Calculated properties

With LAK ΔSCF on r²SCAN geometries, we obtain for a Ga atom (neighbours O at 1.83, 1.85, 1.87 and 1.88 Å; nearest metal Ga at 2.87 Å; 3.97 Å from the defect) at interstitial H (charge +1; as a hydroxyl; nearest metals Ga at 2.3 Å, Ga at 2.4 Å, Ga at 2.6 Å, Zn at 2.6 Å and Zn at 3.0 Å) in amorphous oxide of Ga and Zn in the atomic ratio 2:1 (remark: not checked against measurements; a learned potential made the glass; without the cell's charged background, about 0.2 eV higher per unit of positive charge) a core-level Ga 2p binding-energy shift (relative to its element's mean in the defect-free film) of 0.09 eV.
With PBEsol on HSE06 geometries, we obtain for a defect pair of Hf-site Sr and O-site F (SrHf–FO) in ferroelectric orthorhombic hafnium oxide (charge 0, spin 1/2, on the O site with 3 Hf at a mean 2.10 Å, about C1 symmetry, nucleus: Hf with 7 O at 2.01 to 2.33 Å, 2.08 Å from the atom with the most spin) (remark: this charge is never the stable one; the electron may be partly the host's own) a net spin on the atom (in its Voronoi cell) of -0.007 electrons.
With ωB97M-V/C-PCM//B3LYP-D4, we obtain for the aqueous SiH(GeH3)2-GeH3 + NH2O⁻ reaction (Si–Ge cleavage, SiGe cluster model) (3 further explicit waters, etchant at 1 mol/L, associative path) (remark: this method missed its lab check; the change with temperature is unreliable; ωB97M-V's barriers for Ge and SiGe are far above those from measured etch rates) a log10 of the Eyring rate per bond in s⁻¹ (80 °C, 1 mol/L of etchant) of 3.9.
With r²SCAN, we obtain for Cd on Zr's site in HfZrO4 in P-1 (an ordered alloy) (remark: this charge state isn't settled) a distance from the Cd atom to its nearest neighbour, O (charge +1) of 2.16 Å and a displacement of the Cd atom from the lattice site (charge +1) of 0.23 Å.
With r²SCAN+rVV10, we obtain for a free-standing (101) film of 6 cation layers cut from tetragonal (P42/nmc) Hf0.5Zr0.5O2 (indexed on a 3.6 × 3.6 × 5.2 Å cell, Hf and Zr in alternate planes, with 2 H2O taken up on each face, doped with 1 Ge for Hf per 45 Å² cell, dopants in the second cation layer at the face with the higher vacuum level before doping) (remark: not checked against measurements) a solution energy (taking up rutile GeO2 and giving off monoclinic HfO2) of -0.022 eV per Ge.
Calculations on the second transition state in the aqueous cleavage of the Si-N bond of Si(CH3)(OH)2-NHSiH3 (a cluster model of SiCN) by F⁻ with NH4⁺ (3 further explicit waters, etchant at 1 mol/L, its parts already together, associative path; at this point: H transfer) with ωB97M-V/SMD//B3LYP-D4 yield a Si-N Wiberg bond order (bond to the leaving group) of 0.51, an intrinsic atomic orbital charge on the central Si of 1.78 e and an intrinsic atomic orbital charge on the leaving N of -1.09 e.
With r²SCAN+rVV10 with HSE06 band edges, we obtain for Ge-site Pt (PtGe) in Ge4Se3S in P-1 (an ordered alloy, on the 2i site with 1 S + 2 Se neighbours at a mean 2.53 Å, with the pure elements as reservoirs) (remark: not checked against measurements) a formation energy with Fermi level in mid gap of 0.76 eV and a most stable charge with Fermi level in mid gap of -2 e.
With r²SCAN, we obtain for a Ga atom (bonded to 4 O; 3.89 Å from the defect) at interstitial H (charge -1; as H on metal; nearest metals Zn at 1.6 Å, Zn at 1.7 Å, Zn at 2.8 Å, Zn at 2.8 Å and Ga at 2.9 Å) in amorphous InGaZnO_x (In/Ga/Zn molar ratio 1/3/6) (remark: such values missed their lab check; a learned potential made the glass; usually not the lowest form at this charge; includes a lasting rearrangement of the glass; the sign means little, as η is near 1) a quadrupole coupling C_Q of ⁷¹Ga of -10.3 MHz and a field-gradient asymmetry η of 0.96.
Calculations on a free-standing (111) film of 6 cation layers cut from polar orthorhombic (Pca21) ZrO2 (polar axis c, with 1 × (OH⁻ added on the positive face and H⁺ added on the negative face), doped with 1 Si for Zr per 46 Å² cell, dopants in the middle layers) with r²SCAN+rVV10 (remark: not checked against measurements) yield a solution energy (taking up α-cristobalite and giving off monoclinic ZrO2) of 2.106 eV per Si.
With RPBE//rev-vdW-DF2, we obtain for the reaction Rh(acac)(cod)* → Rh(cod)* + acac* on Rh(211) precovered with 5.6 Al per nm² (1.78 nm² cell, acac: acetylacetonate, cod: 1,5-cyclooctadiene) (remark: it may split as it lands; no saddle was found on the path) an energy of the proposed path's top above the adsorbed reactant of 0.00 eV.
With RPBE ΔSCF on r²SCAN+rVV10 geometries, we obtain for a C atom (bonded to 2 F, and to N and Ti of the surface) of intact adsorbed CF2 on clean TiN(100) surface (coverage 0.86 per nm²) (remark: not checked against measurements) a core-level C 1s binding-energy shift (relative to C bonded to 2 F in gaseous CF2, after adding the adsorbate-free surface's work function) of -7.37 eV.
With PBEsol + Kubo-Greenwood, we obtain for randomly placed Re atoms on Ni sites in NiAl (nickel monoaluminide) in Pm-3m (11.8 per 100 lattice sites, or 24% of the Ni sites, atoms at rest, averaged over directions) a residual resistivity of 83.3 μΩ cm and a residual resistivity per defect concentration of 7.1 μΩ cm per % of sites.
Calculations on the abstraction reaction Cu(iPr-amd) + O -> Cu(CH3CH(CH3)NC(CH3)NC(CH3)CH3) + OH (gas phase) (iPr-amd: N,N'-diisopropylacetamidinate) with PW6B95-D3(BJ)//ωB97X-D3(BJ) (remark: the same calculation in ωB97M-V missed its lab check on transition metals' reaction enthalpies) yield a reaction enthalpy at 298 K of -100.2 kJ/mol.
With PBE0-D3(BJ)/SMD//B3LYP-D4 with no outer waters and a literature proton hydration energy, we obtain for the aqueous-phase deprotonation [Sn(NH2OH)(H2O)4]²⁺ → [Sn(NH2OH)(OH)(H2O)2]⁺ + H⁺ + H2O (ligand, in any protonation state: hydroxylamine) (remark: the same calculation in ωB97M-V/SMD missed its lab check; the method's mean absolute error on like measurements is 4.1 log units) a pKa at 25 °C of 0.1.
With r²SCAN+rVV10 on r²SCAN geometries, we obtain for an extra Ir atom in organosilicate glass (SiCOH) with CH2 as a quarter of its bridges (mean over cells' lowest sites) (remark: not checked against measurements; the glass is a bond-switching model; an electronic state is unsure; inside a band) a transition level above valence band (+3/+2) of -0.96 eV and a transition level above valence band (+2/+1) of -0.79 eV.
With RPBE, we obtain for a 2-atom Nb cluster on Mo(110), with half a layer of O in threefold hollows (2×1) (lowest form found, including any reaction with the surface) (remark: the same calculation in r2SCAN+rVV10 missed its lab check; it reacts with the surface, and a lower structure may well be missing) a binding energy per atom against isolated adatoms (positive if bound) of 1.10 eV, an energy per atom relative to the bulk metal of 0.04 eV and a binding energy per atom against free atoms (positive if bound) of 6.35 eV.
Calculations on one impact of a neutral 25 eV Ar atom on silicon (111) terminated atop every surface silicon atom by hydrogen, with 7.8 hydrogen per nm² exchanged for bromine (incident along the normal, aimed at a point 0.1 Å from the highest Si atom, on a line that passes 0.10 Å from Br 2.2 Å above the top and 0.10 Å from Si at the top, slab at 0 K, depths below the host's highest atom, negative above it) with r²SCAN molecular dynamics (remark: one trajectory, not a mean) yield a distance from the projectile to its nearest atom (at 48.1 fs) of 3.34 Å.
With harmonic transition-state theory on optB88-vdW//rev-vdW-DF2, we obtain for the bond scission of adsorbed Al(CH3)2F that gives Al(CH3)2* and F* on platinum (111) (remark: the same calculation in rev-vdW-DF2 missed its lab check on barriers; a bond is so stretched that an adsorbate may be little more than its pieces; the barrier may be far too high, as the path may not begin at the reactant's lowest pose; a reactant or product has no intact minimum) a log10 of the forward rate constant in s⁻¹ (200 °C) of -4.1, a log10 of the forward rate constant in s⁻¹ (300 °C) of -1.1 and a log10 of the forward rate constant in s⁻¹ (400 °C) of 1.0.
Calculations on a Zr atom (in C7H12NOZr; bonded to O, N and 5 C, and to 3 O of the surface) of the adsorbed product of the step O-Zr(C5H5)(NMe2)2* + H2O → O-Zr(C5H5)(NMe2)(OH)* + HNMe2 (earlier: ZrCp(NMe2)3 binds at O-H and loses NMe2 as HNMe2) on hydroxylated (0001) surface of hexagonal La2O3 with 10.0 OH groups per nm² (coverage 0.83 per nm²) with HSE06 ΔSCF on r²SCAN+rVV10 geometries (remark: not checked against measurements; one of several forms of this termination; the surface is metastable, as it has a lower form; the product may have lower forms; a little less sure, as it converged slowly; less sure for a transition metal in a compound) yield a core-level Zr 3d5/2 binding-energy shift (relative to Zr bonded to 3 N and 5 C in gaseous ZrCp(NMe2)3) of -0.75 eV.
With transition-state theory on RPBE with PBEsol's prefactor, we obtain for an isolated Zn adatom at the B-type step (triangular microfacet) on Ru(0001) (remark: the same calculation in r2SCAN+rVV10 missed its lab check on barriers; only a scale, as the barrier is under 3 kT) a rate per path of hopping on the terrace (100 °C) of 1.5e+11 s⁻¹, a rate per path of hopping on the terrace (250 °C) of 3.1e+11 s⁻¹ and a rate per path of hopping on the terrace (400 °C) of 4.6e+11 s⁻¹.
With HSE, we obtain for Ti-site Bi (BiTi) in anatase (titanium dioxide) (net spin 0 μB at charge +1 and 1 μB at charge 0) (remark: one charge is never the lowest (negative U); such values missed their lab check) a relaxation energy (charge +1, from the geometry of charge 0) of 1.04 eV, a Huang Rhys factor (charge +1, from the geometry of charge 0) of 16, an effective phonon energy (charge +1, along the +1/0 configuration coordinate) of 59 meV, a relaxation energy (charge 0, from the geometry of charge +1) of 0.99 eV, a Huang Rhys factor (charge 0, from the geometry of charge +1) of 16 and an effective phonon energy (charge 0, along the +1/0 configuration coordinate) of 54 meV.
Calculations on F on O's site next to Ga on Al's site in α-Al2O3 in R-3c (charge 0, spin 1/2, about C1 symmetry, nucleus: O with 3 Al at 1.85 to 1.98 Å and 1 Ga at 2.02 Å, 2.02 Å from the atom with the most spin) with HSE (remark: this charge is never the stable one) yield a principal ¹⁷O hyperfine value (smallest in size) of -12.1 MHz, a principal ¹⁷O hyperfine value (middle in size) of -12.1 MHz, a principal ¹⁷O hyperfine value (largest in size) of -19.6 MHz and a core-polarization part of the isotropic ¹⁷O hyperfine coupling of 1.49 MHz.
With optB88-vdW//rev-vdW-DF2, we obtain for the reaction CuI* + Al* → AlI* + Cu* on Al-terminated θ-CuAl2(001) precovered with 15.7 Al per nm² (1.46 nm² cell) (remark: the same calculation in rev-vdW-DF2 missed its lab check on clean surfaces' barriers; the surface itself rearranges; it may split as it lands; the barrier may be too low, as DFT didn't follow the whole path; DFT didn't follow the whole path) an activation barrier from the separately adsorbed reactants of 0.36 eV.
With HSE, we obtain for Hf on Si's site next to S on O's site in α-quartz SiO2 in P3221 (charge +1, spin 1/2, about C1 symmetry, nucleus: S with 1 Si at 2.13 Å and 1 Hf at 2.74 Å, part of the defect and with the most spin) a quadrupole coupling eQVzz/h of ³³S of -39.5 MHz, a field-gradient asymmetry η of 0.78, a net spin on the atom (in its Voronoi cell) of 0.873 electrons, a net s spin on the atom (in its PAW sphere) of 0.017 electrons, a net p spin on the atom (in its PAW sphere) of 0.523 electrons and a net d spin on the atom (in its PAW sphere) of 0.001 electrons.
Calculations on a surface Ir atom (bonded to H and 9 Ir; level with the adsorbate-free surface's top heavy atom; one of 3 alike) beside reacted SiH2(NMe2)2 (split into C4H12N2Si (on Ir) and 2 × H (on Ir)) on bare Ir(111) (coverage 0.98 per nm²) with r²SCAN+rVV10 (remark: other products may be lower) yield a bond length Ir-H of 1.88 Å, a shortest bond length Ir-Ir of 2.64 Å and a longest bond length Ir-Ir of 2.76 Å.
Calculations on model 2 of the a-HfO2/a-SiO2 interface with a nearby O vacancy and added H (0.3 Å into the amorphous HfO2 from interface 1) with HSE (remark: one site in one model; this method missed its lab check) yield an isotropic Si-29 hyperfine coupling of the atom with the most spin (charge state 0) of -422.2 MHz.
Calculations on Mn diffusing interstitially in Ti2AlN in P63/mmc with RPBE on r²SCAN geometries (remark: not checked against measurements) yield a migration barrier (within the (001) plane) of 0.21 eV and a solution energy at the highest saddle (against bulk Mn) of 2.54 eV.
Calculations on a Cl atom (in Cl2HSi; bonded to Si; Cl-Si 2.11 Å) of reacted SiHCl3 (split into Cl2HSi (on O) and Cl (on In)) on pristine bixbyite-type In2O3(111) (coverage 0.56 per nm²) with HSE06 ΔSCF on r²SCAN+rVV10 geometries (remark: its lab check passed, but had no case like this; other products may be lower) yield a core-level Cl 2p3/2 binding energy (from the vacuum level of the adsorbate-free surface, calibrated to one measured line) of 205.77 eV.
With r²SCAN with HSE06 band edges, we obtain for an interstitial Pt atom (Pt_i) in luzonite Ga3AlAs4 (an ordered alloy) (remark: a lower state may be missing; such peaks were too low in GaN) an emission peak if radiative (electron capture at charge +1) of 1.24 eV.
With r²SCAN+rVV10, we obtain for a 2-atom Ta cluster on monolayer MoTe2 (lowest form found, unreacted with the surface) (remark: this method missed its lab check) an energy per atom relative to the bulk metal of 4.77 eV and a binding energy per atom against free atoms (positive if bound) of 3.53 eV.
Calculations on a defect pair of Y-site Si and O-site N (SiY–NO) in C-type yttrium oxide (charge -2, C1 symmetry, local vibrational mode: the 3rd highest of 3, mainly a stretch of O-Si) with RPBE at r²SCAN's lattice (remark: its lab check passed, but had no case like this) yield a harmonic wavenumber of 649 cm-1.
With r²SCAN, we obtain for Zn-site Ru (RuZn) in MgZnO2 in Pmc21 (an ordered alloy) a Bader charge of the Ru atom (defect charge +3) of 1.97 e, a Bader charge of the Ru atom (defect charge +2) of 1.67 e and a Bader charge of the Ru atom (defect charge 0) of 1.07 e.